## RaV(PO4)2 (space group C2/m)
HSE06 results
computed band gap: 3.03 eV

## Ac2ONF (space group P3m1, no. 156)
HSE06 results
computed band gap: 2.96 eV

## TiPt4In (space group Cmcm)
r2SCAN results
computed band gap: 0.00 eV

## Sr4Hf3SnO12 (space group P-1, no. 2)
HSE06 results
computed band gap: 5.93 eV